Within r²SCAN+rVV10, TiCp(NMe2)3 adsorbed on bare C54-TiSi2(001) (undissociated, 0.64 molecules/nm²) (remark: partly dissociated, with a bond stretched by over 18%; the thin slab distorts; the surface is metastable, as it has a lower form; at best metastable, as a reacted form is lower in r2SCAN+rVV10; a bond of the surface opens) is found to have a work function shift upon adsorption of -0.48 eV.
Within rev-vdW-DF2, N(CH₃)₂ adsorbate on gamma-TiAl(110) (Al termination) precovered with C at 8.8 nm⁻² (lateral cell area: 1.37 nm²) (remark: the surface itself rearranges; the layer rearranges into a lower form than its reference; an adsorbed state may be short-lived; may include a further rebuilding of the surface; the layer is metastable) is found to have an adsorbate-induced work function change of -0.58 eV and an ω_max of the adsorbate (harmonic) of 2998 1/cm.
Co2(CO)6(HC≡CtBu) adsorbed on the clean Ti(0001) surface (undissociated, 0.84 molecules/nm²) was studied in r²SCAN+rVV10 (remark: partly dissociated, with a bond stretched by over 18%; may include a change of the slab's magnetic state; the slab's magnetism is unchecked; the slab's magnetism is probably much exaggerated; at best metastable, as a reacted form is lower in r2SCAN+rVV10), where its work function shift upon adsorption equals 0.43 eV and its adsorbate spin magnetic moment from Hirshfeld partitioning (absolute value) equals 0.18 Bohr magnetons.
Within rev-vdW-DF2, Al(CH3)2 adsorbed on Al/Cu-terminated η2-CuAl(001) (axes b < c < a) is found to have a work function change upon adsorption at one adsorbate per 1.23 nm² of -0.09 eV and an ω_max of the adsorbate (harmonic) of 3007 1/cm.